Calculated properties

crystal	system	method	remark	result
polar orthorhombic Hf0.5Zr0.5O2(111) thin film (space group Pca2_1) with rhodium (111) top and bottom electrodes shorted together	6 cation planes thick, ordered alloy, fcc Rh strained to fit the film, abrupt single-domain model, polarization counted from cubic fluorite, polarized from bottom to top, with one O vacancy just above cation plane 4 from the bottom (by its place in the cubic fluorite), on a site that is threefold in the bulk, one per 45 Å², neutral cell	PBEsol on r²SCAN+rVV10 geometries	not checked against measurements; includes a local reversal of the film's polarization; the defect may be spread over several sites; includes a change in the film far from the defect; includes a slide or shear of the stack; includes the electrode's rearranging	uncorrected E_vac relative to O2 at 0 K 4.52 eV
orthorhombic (Pca2_1) HfO2(111) ferroelectric capacitor with Ru(0001) electrodes at zero bias	6 cation planes thick, hcp Ru strained to fit the film, abrupt single-domain model, polarization counted from cubic fluorite, polarized from bottom to top, with one O vacancy just under cation plane 6 from the bottom (by its place in the cubic fluorite), on a site that is threefold in the bulk, one per 45 Å², neutral cell	PBEsol on r²SCAN+rVV10 geometries	not checked against measurements	uncorrected E_vac relative to O2 at 0 K 4.82 eV
shorted thin-film capacitor of wurtzite-structured Al0.67Sc0.33N(0001) with Si-terminated CoSi2(111) as top and bottom electrodes	8 cation planes thick, ordered alloy with zigzag chains of the rarer cation, fluorite-type CoSi2 strained to fit the film, abrupt single-domain model, polarized from bottom to top, with one N vacancy in the outermost layer at the bottom interface, one per 83 Å², neutral cell	r²SCAN+rVV10	not checked against measurements; an electrode reconstructed	uncorrected E_vac relative to N2 at 0 K 2.90 eV; Bader electron transfer ΔN (defect → bottom-electrode atoms) 0.49; electron donation from the defect to the top electrode (TE) atoms by Bader partitioning -0.10
short-circuited W(110)/wurtzite AlN(0001)/W(110) capacitor	8 cation planes thick, bcc W strained to fit the film, abrupt single-domain model, polarized from bottom to top, with one N vacancy in the outermost layer at the top interface, one per 42 Å², neutral cell	PBEsol on r²SCAN+rVV10 geometries	not checked against measurements	uncorrected E_vac relative to N2 at 0 K 3.43 eV